DD-RSH-CAM gives Zr on Li's site in ferroelectric LiTaO3 (R3c) a nearest-neighbour distance dNN of Zr (neighbour: O), charge +3 of 2.03 Å, an off-centre displacement of the Zr atom at charge +3 of 0.03 Å, a nearest-neighbour distance dNN of Zr (neighbour: O), charge +1 of 2.10 Å and an off-centre displacement of the Zr atom at charge +1 of 0.29 Å. r²SCAN predicts that a Zr-on-Nb substitution in ζ-Nb2O5 (remark: this charge state isn't settled) has a nearest-neighbour distance dNN of Zr (neighbour: O), charge +1 of 1.96 Å and an off-centre displacement of the Zr atom at charge +1 of 0.22 Å.